At the optB88-vdW//PBE0-D3(BJ) level, the gas-phase reaction SiI3N(C(CH3)(NCH(CH3)2))(CH(CH3)2) → CH3CH(CH3)NC(CH3)NC(CH3)CH3 + SiHI3 (remark: not checked against measurements) shows a ΔrH(298 K) of 152.8 kJ/mol.
According to HSE06 ΔSCF on r2SCAN+rVV10 geometries, a surface Hf atom (bonded to 5 O, and to F of the adsorbate; 1.3 Å below the adsorbate-free surface's top heavy atom) beside reacted F2 (split into 2 × F (on Hf)) on a-HfO2 (6.7 OH/nm²) (areal coverage of 0.84 per square nanometer) (remark: its lab check passed, but had no case like this; one small patch, and a learned potential made the glass; other products may be lower; less sure for a transition metal in a compound) has a ΔBE(Hf 4f7/2) vs. the substrate peak of 0.92 eV.
At the DFT (r2SCAN) level, an O atom (bonded to 1 In, 2 Ga and 1 Zn; 3.74 Å from the defect) at an O vacancy holding one H (charge -1; as H on metal; the missing O was bonded to 3 In; nearest metals In at 1.6 Å, In at 2.1 Å, In at 2.2 Å, Ga at 2.9 Å and Ga at 3.5 Å) in amorphous InGaZnO4 (cooled at 3 K/ps) (remark: such values missed their lab check; a learned potential made the glass; metals trap two of the electrons, and in HSE06 such forms are almost never as stable as charge +1) shows a nuclear quadrupole coupling constant C_Q of ¹⁷O of -2.16 MHz and a quadrupolar asymmetry parameter ηQ of 0.47.
At the PBE0-D3(BJ)//ωB97X-D3(BJ) level, the gas-phase ion-pair formation e⁻ + AsMe2(SMe) → AsMe(SMe)⁺ + CH3⁻ + e⁻ (remark: not checked against measurements) shows a thermochemical threshold at 0 K of 9.72 eV.
According to transition-state theory on HSE06-D3(BJ)//r2SCAN+rVV10, the etch step Br2(g) → Br (on 1 Mg) + Br (on 1 O) (Br2 breaking its Br-Br bond) on bare MgO(100) (1.41 nm² cell) (remark: not checked against measurements) has a decadic logarithm of the barrier-crossing frequency per vacant site in s⁻¹ from the gas at 1 Torr and 250 °C of 1.2, a decadic logarithm of the barrier-crossing frequency per vacant site in s⁻¹ from the gas at 1 Torr and 600 °C of 1.8, a base-10 logarithm of the first-order rate constant in s⁻¹ for reaction of the adsorbed reactant at 25 °C of -3.7, a base-10 logarithm of the first-order rate constant in s⁻¹ for reaction of the adsorbed reactant at 250 °C of 3.4 and a base-10 logarithm of the first-order rate constant in s⁻¹ for reaction of the adsorbed reactant at 600 °C of 7.1.
According to optB88-vdW//r2SCAN+rVV10, the reaction Ru(tmm)(CO)3 → Ru(tmm)(CO)2* + CO (Ru(tmm)(CO)3 = tricarbonyl(trimethylenemethane)ruthenium) on a-TiO2 (4.1 OH/nm²) (slab cell with a surface area of 1.46 nm²) (remark: r2SCAN+rVV10 missed its lab check on barriers; a lower path may exist; one patch of a glass that a learned potential made) has an activation barrier relative to the adsorbed state of 1.71 eV and an energy of the transition state with respect to the separated reactants of 0.72 eV.
At the PBEsol on rescaled r2SCAN geometries level, a freestanding 0.72 nm thick membrane with (110) surface orientation, made of cubic Al3Sc in Pm-3m, cubic (5 atomic layers, symmetric Al termination) shows a g(EF), electronic density of states per atom at the Fermi level of 0.681 states/(eV atom).
According to r2SCAN + a Boltzmann size-effect model, Ni3Sn in Pmmn ((110) top surface, current along [001], single crystal with fully diffuse surfaces, with the a axis shorter than b) (remark: not checked against measurements; its bulk resistivity comes from a calculation that missed its lab check) has an electrical resistivity as a 5 nm thin film at 295 K of 18.2 μΩ-cm, an electrical resistivity as a 10 nm thin film at 295 K of 12.8 μΩ-cm and an electrical resistivity as a 20 nm thin film at 295 K of 10.0 μΩ-cm.
According to optB88-vdW//rev-vdW-DF2, dissociation of adsorbed cyclo[C(C(C)(CH2))CCHC(CH3)(O)CHCH] into cyclo[C(C(C)(CH2))CCC(CH3)(O)CHCH]* and H* on Ru(10-11) (remark: not checked against measurements) has a ΔrE for separately adsorbed species of -0.06 eV.
According to r2SCAN+rVV10, butyltrihydroxysilane adsorbed on amorphous SiO2 with 4.1 OH per nm² (1.45 nm² cell) (remark: one patch of a glass that a learned potential made; the slab has a lower form) has a Δμz of the cell on adsorption, with z along the outward normal and positive meaning positive end outward of -0.02 e Å, a ΔZPE for adsorption of 0.11 eV and a harmonic ΔS of adsorption at 250 °C and 1 bar of -232 J/(mol K).
At the ωB97X-D3(BJ) level, the transition state of the gas-phase ligand exchange GeH4 + AlCl3 → GeH3Cl + AlHCl2 (singlet path) shows an Al···H separation in the nascent bond of 1.64 Å and a MBO of the forming Al–H bond of 0.55.
At the PBE0-D3(BJ)/SMD//B3LYP-D4 level, Mo-O bond breaking by NH3(aq) in MoO3 modeled as a MoO2(OH)-OMoO2OH cluster (microsolvated by 3 extra waters, 1 mol/L etchant, metal binds the entering ligand first) (remark: this method missed its lab check; the change with temperature is unreliable; the metal has fewer neighbors than in many solids, so may react far more easily than its film; the metal may hold too few waters; ωB97M-V's barriers on metals are below measured ones; forms with a further bridge, which can be much lower, were left out) shows a base-10 logarithm of the per-bond Eyring rate in s⁻¹ at 80 °C and an etchant concentration of 1 mol L⁻¹ of 1.6.
According to transition-state theory on r2SCAN+rVV10, aniline adsorbed on bare (110) face of NiAl (slab cell with a surface area of 0.92 nm²) (remark: not checked against measurements) has an Arrhenius E_des for intact molecular desorption at 250 °C of 0.98 eV, a log10 A (s⁻¹), molecular desorption, 250 °C of 17.5, a common logarithm of k_des in s⁻¹ for the molecularly adsorbed species leaving intact at 150 °C of 5.8, a common logarithm of k_des in s⁻¹ for the molecularly adsorbed species leaving intact at 250 °C of 8.1, a common logarithm of k_des in s⁻¹ for the molecularly adsorbed species leaving intact at 350 °C of 9.6 and a common logarithm of k_des in s⁻¹ for the molecularly adsorbed species leaving intact at 450 °C of 10.6.
At the r2SCAN+rVV10//rev-vdW-DF2 level, the reaction H2O* → OH* + H* on Si-terminated IrSi(011) (axes b < a < c) (remark: the same calculation in rev-vdW-DF2 missed its lab check) shows an intrinsic activation energy of the surface step, from the adsorbed reactant of 0.21 eV and a transition-state energy relative to the gas-phase reactant of -0.71 eV.
At the LAK on r2SCAN geometries level, an In atom (bonded to 6 O; 3.83 Å from the defect) at an O vacancy holding two H (charge 0; as two H on metals; the missing O was bonded to 2 In and 2 Ga; nearest metals Ga at 2.1 Å, In at 2.1 Å, Ga at 2.2 Å, In at 2.5 Å and Ga at 3.3 Å) in amorphous In-Ga oxide (In:Ga = 3:1) (remark: such values missed their lab check, which had only other elements; a learned potential made the glass) shows a nuclear quadrupole interaction constant C_Q(¹¹⁵In) of -44 MHz.
At the optB88-vdW//rev-vdW-DF2 level, an adlayer of CH3O on Mo/Si-terminated tetragonal MoSi2(110) (1.25 nm² cell) (remark: not checked against measurements; the surface itself rearranges; may be far too high, as forms that rebuild the surface were set aside) shows a coverage-dependent average formation energy per adsorbate, θ = 12.0 nm⁻², relative to CH4, H2O and H2 in the gas phase of 0.82 eV.
At the B2GP-PLYP-D3(BJ)//ωB97X-D3(BJ) level, the gas-phase electron-impact dissociative ionization NbF2 + e⁻ → F⁺ + NbF + 2e⁻ (remark: not checked against measurements) shows a thermochemical threshold at 0 K of 24.07 eV.
At the DD-PBE0 on HSE06 geometries level, the Vac_N–O_N complex in sinoite (Si2N2O) (charge +1, spin 1/2, about C1 symmetry, nucleus: Si with 1 O at 1.63 Å and 1 N at 1.74 Å, 2.56 Å from the atom with the most spin) (remark: this charge is never the stable one) shows a net spin within the atom's Voronoi cell of 0.228 electrons.
At the detailed balance with unit sticking on rev-vdW-DF2 level, TiI4 on the Si/Ti-terminated (0001) surface of Ti5Si3 (remark: this method missed its lab check on binding energies; the program warned about an electronic state; some starts fell apart, so it may be short-lived) shows a lg(k_des/s⁻¹) at T = 200 °C of -20.2, a lg(k_des/s⁻¹) at T = 300 °C of -13.7 and a lg(k_des/s⁻¹) at T = 400 °C of -9.1.
At the PBEsol + Landauer transport level, the antiphase boundary on (0 0 1) with displacement vector 1/2[1 0 0] in fluorite CoSi2 (remark: the same calculation in r2SCAN missed its lab check on pure metals' clean boundaries) shows a specific resistance of 1.18 fΩ m², a R̄ of 48.7 % and a Landauer–Büttiker conductance per unit area of 0.4117 ×10¹⁵ S/m².
At the RPBE//r2SCAN+rVV10 level, the reaction InCl3(py)2* + 3 H* (on O) → In vacancy holding 3 H + InCl3(py)2(g) (py = pyridine) at a top In atom (originally bonded to 5 O) on adsorbate-free In2O3(111) (bixbyite) (A = 1.78 nm² per surface cell) (remark: not checked against measurements; a state may be metastable) shows an etch product desorption energy of 0.25 eV.
According to hybrid DFT (HSE06), an O vacancy near the interface of amorphous HfO2 on amorphous InGaZnO4 (0.0 Å into the amorphous HfO2 from interface 1, total charge +1, reaction: H in the O vacancy → the vacancy + H on a nearby anion) (remark: one path at one site in one model; an end point may not be fully relaxed; may include a change elsewhere in the stack; more than one step, with one saddle converged; not checked against measurements) has a reverse activation energy of 1.38 eV.
According to hybrid DFT (HSE06), interstitial H in 2H-MoSe2 in P63/mmc has a H–Mo nearest-neighbour bond length for charge 0 of 1.82 Å and a H–Mo nearest-neighbour bond length for charge -1 of 1.79 Å.
According to r2SCAN with HSE06 band edges, an As_P center in zinc-blende AlP (chemical potentials referenced to the elemental phases) (remark: not checked against measurements) has a midgap formation energy of 0.29 eV and a lowest-formation-energy charge state at midgap of 0.00 e.